Simulation summary

β-Si3N4(0001) surface with 6.0 NH2/nm² and 6.0 NH/nm², reaction N-SiH2(NHtBu)* + NH2 → N-SiH(NHtBu)* + NH3 (hydrogen abstraction by a radical; following N-H* + SiH2(NHtBu)2 → N-SiH2(NHtBu)* + tBuNH2; the grafted Si is bonded to one NH of the surface), A_cell = 1.50 nm² | transition-state theory on HSE06-D3(BJ)//r²SCAN+rVV10 (remark: not checked against measurements) | lg(k/s⁻¹) for passage over the barrier from the adsorbed state at 300 °C: 11.6 | lg(k/s⁻¹) for passage over the barrier from the adsorbed state at 400 °C: 11.7
Si0.5Ge0.5(100)-(2×1), with one H on each dimer atom, etch step (*Ge)(*Si)(*SiH)GeF + HF(g) + H2O(g) → (*Ge)(*Si)GeF2 + *SiH2 + H2O(g) (HF breaking the Ge-Si dimer bond, with H2O as the proton's relay), at the Ge that starts bonded to F at 1.77, Si at 2.40, Si at 2.46 and Ge at 2.44 Å, whose 2.46 Å bond breaks, 1.22 nm² cell | transition-state theory on HSE06-D3(BJ)//r²SCAN+rVV10 (remark: r2SCAN+rVV10 missed its lab check on barriers; one random arrangement of the alloy) | log10 of the rate constant in s⁻¹ for passage from the adsorbed state through the TS at 25 °C: -12.4 | log10 of the rate constant in s⁻¹ for passage from the adsorbed state through the TS at 250 °C: -1.9 | log10 of the rate constant in s⁻¹ for passage from the adsorbed state through the TS at 600 °C: 3.6
Co(0001) clean surface, reaction Co(C5H5)(CO)* → Co(C5H5)* + CO* (further dissociation; following CoCp(CO)2 → Co(C5H5)(CO)* + CO*; the grafted Co is bonded to four Co of the surface), in-plane supercell area 0.84 nm² | transition-state theory on rev-vdW-DF2//r²SCAN+rVV10 (remark: not checked against measurements) | log10 of the rate constant in s⁻¹ at 100 °C: 7.4 | log10 of the rate constant in s⁻¹ at 200 °C: 8.8 | log10 of the rate constant in s⁻¹ at 300 °C: 9.7 | log10 of the rate constant in s⁻¹ at 400 °C: 10.3
a-InGaZnO4 surface with an areal OH density of 6.9 × 10¹⁴ cm⁻², reaction O-H* + InEt3 → O-InEt2* + C2H6 (first ligand exchange), A_cell = 1.16 nm² | transition-state theory on rev-vdW-DF2//r²SCAN+rVV10 (remark: r2SCAN+rVV10 missed its lab check on barriers; one patch of a glass that a learned potential made) | lg(k/s⁻¹) for passage over the barrier from the adsorbed state at 100 °C: 9.9 | lg(k/s⁻¹) for passage over the barrier from the adsorbed state at 200 °C: 10.4 | lg(k/s⁻¹) for passage over the barrier from the adsorbed state at 300 °C: 10.8 | lg(k/s⁻¹) for passage over the barrier from the adsorbed state at 400 °C: 11.0
hydroxylated α-Al2O3(0001) slab carrying 15.3 bridging OH groups per square nanometre, reaction O-GaMe2* + H2O → O-GaMe(OH)* + CH4 (co-reactant's ligand exchange; following O-H* + GaMe3 → O-GaMe2* + CH4; the grafted Ga is bonded to one O and one OH of the surface), A_cell = 1.37 nm² | transition-state theory on r²SCAN+rVV10 (remark: this method missed its lab check on barriers) | lg(k/s⁻¹) for passage over the barrier from the adsorbed state at 300 °C: 4.1 | lg(k/s⁻¹) for passage over the barrier from the adsorbed state at 400 °C: 5.5
α-cristobalite SiO2(101) with 4.9 single silanols per nm², reaction Sn-O-H* + HfCl4 → Sn-O-HfCl3* + HCl (next cycle's ligand exchange; following O-H* + SnCl4 → O-SnCl3* + HCl and then O-SnCl3* + H2O → O-SnCl2(OH)* + HCl and then O-SnCl2(OH)* + H2O → O-SnCl(OH)2* + HCl and then O-SnCl(OH)2* + H2O → O-Sn(OH)3* + HCl; the grafted Sn is bonded to one O and one OH of the surface), 1.63 nm² cell | transition-state theory on rev-vdW-DF2//r²SCAN+rVV10 (remark: r2SCAN+rVV10 missed its lab check on barriers; a lower path may exist; the products lie above the transition state; the starting surface has a lower form) | common logarithm of the rate constant in s⁻¹ for the adsorbed reactant to cross the barrier at 100 °C: 1.2
hydroxylated wurtzite ZnO(10-10), with 3.0 terminal OH, 3.0 bridging OH and 3.0 H2O per nm², reaction O-H* + MgCp2 → O-Mg(C5H5)* + CpH (first ligand exchange), 1.34 nm² cell | transition-state theory on r²SCAN+rVV10 (remark: this method missed its lab check on barriers; a higher saddle may lie on the way; other bonds change too) | common logarithm of the rate constant in s⁻¹ for the adsorbed reactant to cross the barrier at 100 °C: 8.0 | common logarithm of the rate constant in s⁻¹ for the adsorbed reactant to cross the barrier at 200 °C: 9.1 | common logarithm of the rate constant in s⁻¹ for the adsorbed reactant to cross the barrier at 300 °C: 9.8 | common logarithm of the rate constant in s⁻¹ for the adsorbed reactant to cross the barrier at 400 °C: 10.3
(2×1) Ge(100) with one hydrogen atom chemisorbed on each atom of the surface dimers, etch step (*Ge)2GeI2 → the surface without it + GeI2(g) (GeI2 leaving; once the site has reacted with 1 HI), A_cell = 1.28 nm² | transition-state theory on HSE06-D3(BJ)//r²SCAN+rVV10 (remark: r2SCAN+rVV10 missed its lab check on barriers; the products lie above the transition state; the saddle may be that of another motion) | log10(k/s⁻¹) for barrier crossing at 25 °C: -17.6 | log10(k/s⁻¹) for barrier crossing at 250 °C: -4.0 | log10(k/s⁻¹) for barrier crossing at 600 °C: 3.3
otherwise hydrogen-covered silicon (110) surface, reaction C2H4(g) → C2H4* (addition to dangling bonds; one C atom bonds to each site) at two top atoms that face each other across a trough (bare Si and bare Si), in-plane supercell area 1.25 nm² | transition-state theory on r²SCAN+rVV10 (remark: this method missed its lab check on barriers; the saddle may be that of another motion) | common logarithm of the rate constant in s⁻¹ for the adsorbed reactant to cross the barrier at 800 °C: 10.4 | common logarithm of the rate constant in s⁻¹ for the adsorbed reactant to cross the barrier at 1000 °C: 10.7
hydroxylated monoclinic HfO2(-111), with 2.3 terminal OH and 2.3 bridging OH per nm², reaction O-H* + BH3 → O-BH2* + H2 (first ligand exchange), 1.31 nm² cell | transition-state theory on r²SCAN+rVV10 (remark: this method missed its lab check on barriers; other bonds change too) | lg(k/s⁻¹) for passage over the barrier from the adsorbed state at 100 °C: 4.3 | lg(k/s⁻¹) for passage over the barrier from the adsorbed state at 200 °C: 6.4 | lg(k/s⁻¹) for passage over the barrier from the adsorbed state at 300 °C: 7.7 | lg(k/s⁻¹) for passage over the barrier from the adsorbed state at 400 °C: 8.7
H-precovered AlN(0001), reaction site excepted, reaction NH3(g) + C2H5* → NH2* + C2H6(g) (exchange with a surface group; the molecule's H atom bonds to the surface group's C atom, and the rest of the molecule stays on the surface) at a surface Al atom, H on 3 of every 4 surface atoms, including a neighbouring Al, 1.00 nm² slab cell | transition-state theory on HSE06-D3(BJ)//r²SCAN+rVV10 (remark: not checked against measurements; a higher saddle may lie on the way; the barrier may be largely the molecule's release from another site) | common logarithm of the rate constant in s⁻¹ for the adsorbed reactant to cross the barrier at 1100 °C: 8.0 | common logarithm of the rate constant in s⁻¹ for the adsorbed reactant to cross the barrier at 1350 °C: 8.8 | common logarithm of the rate constant in s⁻¹ for the adsorbed reactant to cross the barrier at 1600 °C: 9.4
GaN(11-20) (clean surface), reaction GeH4(g) → GeH3* + H* (dissociative adsorption; GeH3 goes to the Ga atom and H to the N atom) at two bonded surface atoms (bare Ga and bare N), A_cell = 1.14 nm² | transition-state theory on rev-vdW-DF2//r²SCAN+rVV10 (remark: r2SCAN+rVV10 missed its lab check on barriers; this method's largest rise lies between other states) | lg(k/s⁻¹) for passage over the barrier from the adsorbed state at 700 °C: 9.6 | lg(k/s⁻¹) for passage over the barrier from the adsorbed state at 900 °C: 10.1 | lg(k/s⁻¹) for passage over the barrier from the adsorbed state at 1100 °C: 10.5